## (2×1) Si(100) with H on every dimer atom, one each, etch step H2O2(g) → H2O (near the surface, with no covalent bond to it) + O (on the site's own Si and its neighbour Si), with the surface's Si-Si (the named bond) parted (the first reaction of H2O2 near the Si-Si dimer bond of (*Si)2(*SiH)Si(OH)), 1.18 nm² surface cell
r²SCAN+rVV10 results
zero-point correction to the activation barrier (from the adsorbed state): -0.04 eV
zero-point correction to the transition-state energy (relative to the separated reactants): 0.02 eV
zero-point correction to the adsorption energy before reaction: 0.06 eV
zero-point correction to the reaction energy (from the separated reactants to the product): 0.06 eV